First-principles data

| crystal | symmetry | theory | formation energy [eV per atom] |
|---|---|---|---|
| LiGaCl4 (lithium tetrachlorogallate) | I-4 | DFT-r2SCAN | -1.61 |
| BiSb2Te | P-3m1 | DFT-r2SCAN | -0.01 |
| CaZn2N2 | P-3m1 | r2SCAN+rVV10 | -0.60 |
| IrAsS | Pca21 | DFT-r2SCAN | -0.70 |